r2SCAN gives CrPd5 [P-62m] a nearest-neighbour Pd–Pd distance of 2.74 Å and a closest Cr–Pd contact distance of 2.75 Å. r2SCAN predicts that Cu2Sn3Y2 [Cmcm, no. 63] has a closest Cu–Sn contact distance of 2.62 Å, a closest Y–Cu contact distance of 2.97 Å and a closest Y–Sn contact distance of 3.13 Å. r²SCAN+rVV10 predicts that I6RbTa [F-43m, no. 216] has a closest Ta–I contact distance of 2.75 Å and a closest Rb–I contact distance of 4.00 Å. r2SCAN predicts that As6CoRu [C2/m, no. 12] has a closest Co–As contact distance of 2.35 Å and a closest Ru–As contact distance of 2.42 Å. r2SCAN predicts that Hg2O7V2 [Pnma, no. 62] has a closest V–O contact distance of 1.63 Å and a closest Hg–O contact distance of 2.08 Å. r²SCAN+rVV10 predicts that zinc perrhenate [P-3m1, no. 164] has a closest Re–O contact distance of 1.71 Å and a closest Zn–O contact distance of 2.04 Å. r2SCAN predicts that 4H-copper has a nearest-neighbour Cu–Cu distance of 2.53 Å. r2SCAN predicts that CuP3O9 [P212121] has a closest P–O contact distance of 1.48 Å and a closest Cu–O contact distance of 1.95 Å. r2SCAN gives Y5Zr [Cmmm, no. 65] a nearest-neighbour Y–Y distance of 3.44 Å and a closest Y–Zr contact distance of 3.44 Å. r²SCAN+rVV10 predicts that C16H26Cl2N4O4Pt [P-1] has a closest H–O contact distance of 1.01 Å, a closest H–C contact distance of 1.09 Å, a closest N–O contact distance of 1.27 Å, a closest N–C contact distance of 1.30 Å, a closest N–Pt contact distance of 2.00 Å and a closest Pt–Cl contact distance of 2.33 Å. r2SCAN predicts that CePt2B [P6222] has a closest Pt–B contact distance of 2.12 Å and a closest Ce–B contact distance of 3.05 Å. r2SCAN predicts that Ga4RuY [P2_1/m, no. 11] has a closest Ru–Ga contact distance of 2.45 Å, a nearest-neighbour Ga–Ga distance of 2.56 Å and a closest Y–Ga contact distance of 2.94 Å.